1. InAl3N3As [#160], biaxial ε_∥ = +1.5%, (0001) plane: HSE12s+SOC computed VBM–CBM gap 0.00 eV
2. Ti2Ga3B [#44]: PET-OMat-S (machine-learned potential) volume 14.4 Å3/atom
3. PtNi5 [#187]: revTPSS density of states within about 0.2 eV of the Fermi energy 1.923 states/eV per atom, spin polarization near the Fermi level -81.64 %, maximum site-projected spin moment 0.739 μ_B
4. AuGaS2 [R-3m]: DFT (PBEsol) hole effective mass m_h* harmonically averaged over directions 0.532 mₑ, G_VRH 23.34 GPa, polycrystalline Young's modulus (Hill) 63.84 GPa, stiffness matrix element C11 99.48 GPa, stiffness matrix element C12 39.79 GPa
5. ordered TlGaSTe0.5Se0.5 [#6]: PET-MAD-S 1.6 (machine-learned potential) volume 26.8 Å3/atom
6. ordered LaLuP0.5Sb0.5Bi [#10]: DFT (PBEsol) incompressibility 63 GPa
7. Li2LaInO4 [#121]: DFT (PBEsol) ΔH_f -2.28 eV/atom
8. Nb2W3Mo4 [P-3m1], -1% biaxial strain in the (0001) plane: DFT (PBEsol) density of states within about 0.2 eV of the Fermi energy 0.475 states/eV per atom, strain energy per atom 3.874 meV atom⁻¹, average in-plane normal stress (+ tensile, − compressive) -4.253 GPa